## Pd5Ni7 (space group Cmmm)
r2SCAN results
magnetic moment: 0.61 Bohr magnetons per atom

## RhBiSe (space group P213)
PBEsol results
median optical transition energy: 1.768 eV

## Co4Pt5Cu (space group P4/mmm), biaxially strained by +2% in the (001) plane
HSE06 results
calculated energy band gap: 0.00 eV

## Pd3PtCu4 (space group P4/mmm), P4/mmm ordered phase, 33% dissimilar pairs
r2SCAN results
mean atomic volume: 13.3 Å³ per atom

## MgTiBr6 (space group R-3)
r2SCAN results
harmonic mean of the directional hole effective masses: 0.665 m_e
isotropic shear modulus μ (Hill approximation): 18.96 GPa
VRH-averaged elastic modulus E: 45.78 GPa
elastic tensor component C11: 45.83 GPa
elastic tensor component C12: 8.98 GPa

## PdAuAg2Ga6 (space group P2)
r2SCAN results
mean atomic volume: 17.8 Å³ per atom

## LiNbCoAl (space group P42/mmc)
PBEsol results
mean atomic volume: 13.1 Å³ per atom

## Pt3AgIn2 (space group P4/mmm)
LDA results
formation energy per atom: -0.27 eV per atom

## InBN2 (space group P3m1)
PBEsol results
harmonic mean of the directional hole effective masses: 0.375 m_e

## BiAs3Se6 (space group P21/m), -1.5% biaxial strain in the (001) plane
evGW0@r2SCAN results
calculated Eg^dir: 1.258 eV

## CaAgAsS4 (space group I-4), I-4 ordered phase, 100% dissimilar pairs
SCAN results
remark: doubtful: the cells may differ in a second way, such as a distortion that only some of them made, so their differences needn't come from the stated change
calculated energy band gap: 2.10 eV

## Ru2MoCrN4 (space group P-6m2)
r2SCAN results
density of states N(E) averaged over approximately EF ± 0.2 eV: 0.803 states/eV per atom

## CaAgS2 (space group P4/mmm)
r2SCAN results
density of states N(E) averaged over approximately EF ± 0.2 eV: 0.342 states/eV per atom
average band velocity magnitude at EF: 6.377 10⁵ m/s

## MgBeSnPbAs4 (space group C2), C2-ordered
PBEsol+D3(BJ) results
remark: doubtful: it includes the strain energy of another functional's geometry
formation energy per atom: -0.06 eV per atom

## GaAl4N5 (space group I4/m), uniaxial strain ∥ [100]: -4.5%
r2SCAN results
conduction-band effective mass: 0.42 m_e

## CdAlNO (space group Pmc21), constrained to the ZnAlNO lattice
r2SCAN results
remark: doubtful
harmonic mean of the directional hole effective masses: 0.967 m_e

## VPtGa (space group Cmcm), uniaxially strained by -4.5% along [010], zero transverse strain
HSE06 results
density of states N(E) averaged over approximately EF ± 0.4 eV: 0.284 states/eV per atom
highest spin magnetic moment among all atomic sites: 2.159 μ_B
E_strain: 31.69 meV atom⁻¹
uniaxial tensile stress (negative in compression): -16.39 GPa

## Mo2Co3Si Laves phase, constrained to the Mn2Co3Si lattice
PET-OMat-S (machine-learned potential) results
incompressibility: 244 GPa

## TiMnTe4 (space group C2/m), biaxially strained by +0.8% in the (100) plane
rev-vdW-DF2 results
density of states N(E) averaged over approximately EF ± 0.2 eV: 0.625 states/eV per atom
DOS spin polarization near EF: 11.57 %
highest spin magnetic moment among all atomic sites: 3.001 μ_B
E_strain: 0.465 meV atom⁻¹
⟨σ∥⟩ (tension positive): 0.356 GPa

## K2NaBi (space group P63/mmc)
HSE06 results
elastic tensor component C33: 25.08 GPa
elastic tensor component C44: 7.57 GPa
polycrystalline Poisson's ratio ν (Hill average): 0.224
longitudinal acoustic velocity (polycrystalline average): 2.837 km/s
polycrystalline transverse sound velocity: 1.691 km/s
Debye temperature from elastic wave velocities: 163.2 K

## Nb3VSe10 (space group Pm), biaxially strained by +1% in the (001) plane
BEEF-vdW results
mean atomic volume: 28.6 Å³ per atom

## HfSnS2Te2 (space group P-3m1)
LDA results
density of states N(E) averaged over approximately EF ± 0.2 eV: 0.206 states/eV per atom

## Er2Pt2In (space group P4/mbm)
PBEsol results
magnetic moment: 1.02 Bohr magnetons per atom

## La2Ru4GeSb3 (space group P-4m2)
HSE06 results
remark: doubtful: it includes the strain energy of another functional's geometry
formation energy per atom: -0.69 eV per atom